Simulation summary

The (10-11) surface of LuInO3 (R-3) (9.2 Å film) was studied in r2SCAN meta-GGA, where its average distance from each atom to its closest neighbor equals 2.103 Å, its extent of the slab's atomic coordinates along the surface normal equals 8.612 Å and its minimum interatomic distance equals 2.030 Å.
The (010) surface of CaAg (Cmcm) (11.4 Å film) was studied in DFT (PBE), where its average distance from each atom to its closest neighbor equals 3.022 Å, its extent of the slab's atomic coordinates along the surface normal equals 8.785 Å and its minimum interatomic distance equals 2.869 Å.
Within PBE+D3(BJ), an ultrathin sheet of SnO (Pmn2_1) (3L) is found to have an average distance from each atom to its closest neighbor of 2.153 Å, a geometric thickness (center to center of the outermost atoms) of 14.21 Å and an average layer-to-layer distance of 5.760 Å.
ZrVSe4 (010) (Pc) (19.0 Å slab) was studied in DFT (PBEsol), where its average distance from each atom to its closest neighbor equals 2.514 Å, its extent of the slab's atomic coordinates along the surface normal equals 18.43 Å and its minimum interatomic distance equals 2.342 Å.
Within DFT (PBEsol), the (100) surface of VNbO4 (P-421m) (7.0 Å film) is found to have an average distance from each atom to its closest neighbor of 1.885 Å, an extent of the slab's atomic coordinates along the surface normal of 6.723 Å and a minimum interatomic distance of 1.832 Å.
Within DFT (PBE), B11 TiCu (101) (11.1 Å slab) is found to have an average distance from each atom to its closest neighbor of 2.583 Å, an extent of the slab's atomic coordinates along the surface normal of 10.09 Å and a minimum interatomic distance of 2.491 Å.
Within DFT (PBEsol), InGa5P6 (010) (Cm) (11.7 Å slab) is found to have an average distance from each atom to its closest neighbor of 2.352 Å, an extent of the slab's atomic coordinates along the surface normal of 10.53 Å and a minimum interatomic distance of 2.322 Å.
Within DFT (PBEsol), KMgSb (10-10) (P6_3mc) (8.3 Å slab) is found to have an average distance from each atom to its closest neighbor of 2.947 Å, an extent of the slab's atomic coordinates along the surface normal of 8.140 Å and a minimum interatomic distance of 2.749 Å.